Calculated properties

crystal  space group  method  density of states within about 0.4 eV of the Fermi level [states/eV per atom]
rhombohedral niobium tungsten sulfide (NbWS₄)  R3m, #160  optB88-vdW  0.367
HfZrTiN3  P-6m2  HSE  0.210